First-principles data

Formula	Method	Remark	Result
interface between Ce (001) and SiC (110) (zinc blende structure)	r2SCAN+rVV10 with HSE06 band edges	-	electron barrier 0.70 eV
P63/mmc Zr(10-10) on P21 HfZrO4(001) [ferroelectric hafnia (100)]	r2SCAN+rVV10 with HSE06 band edges	this method failed a lab check: a barrier's change between two metals on one substrate	electron barrier 1.19 eV; hole barrier 4.53 eV